First-principles data

compound & space group & case & method & remark & ionization energy [eV] \\
\hline
Cu$_2$HgSiS$_3$Se & Cm & (0 1 0) surface plane, 3.9 Å thick film & r2SCAN+D3(BJ) & - & 5.89 \\
Ga$_2$BP$_3$ & P3m1 & (11$\bar{2}$0) surface plane, 5.4 Å thick film & r2SCAN & - & 5.35 \\
Pb3SnSSe3 & Cm & (010) surface, 4.2 Å film & PBEsol & - & 4.73 \\
sodium scandium bromide Na$_3$ScBr$_6$ & P$\bar{3}$1c & (0001) surface plane, 12.9 Å thick film & PBEsol & - & 7.54 \\
P$_2$WO$_8$ & P$\bar{3}$m1 & atomically thin sheet, thickness 1 layer & PBEsol & - & 9.66 \\
Cd2Hg3S2Te3 & R3m & (11-20) surface, 6.6 Å film & r2SCAN & - & 5.42 \\
In2S3 & Cmc21 & sheet, 1 layer & HSEsol & - & 7.44 \\
WMoS$_2$Te$_2$ & - & neutral $\mathrm{v_{S}}$ defect (next to 2 Mo and 1 W) in a sheet, calculated in a cell of 36 atoms & HSE12s & doubtful & 4.48 \\
Ca2CdAsBi & Cmc21 & (100) surface, 6.7 Å film & HISS+SOC & - & 4.04 \\
strontium beryllium phosphide Sr$_2$BeP$_2$ & Cmc2$_1$ & (1 0 0) surface plane, 3.9 Å thick film & PBEsol & - & 4.20 \\
MgCd$_3$S$_3$Se & P3m1 & (11$\bar{2}$0) surface plane, 10.4 Å thick film & mTASK & - & 6.12 \\
lead tin selenide Pb$_4$SnSe$_5$ & C2/m & (1 0 0) surface plane, 12.4 Å thick film & r2SCAN & - & 4.71 \\
copper bismuth sulfide CuBiS$_2$ & Fdd2 & (1 0 0) surface plane, 5.7 Å thick film & r2SCAN & - & 4.96 \\
Cs-Ga compound Cs$_2$Ga$_3$ & I4/mmm & (1 0 1) surface plane, 5.8 Å thick film & HSE06 & - & 1.60 \\
SiN2 & Pa-3 & (110) surface, 9.4 Å film & HSE06 & - & 6.33 \\
ZrSeTe & P2$_1$/m & atomically thin sheet, thickness 1 layer & r2SCAN & - & 5.13 \\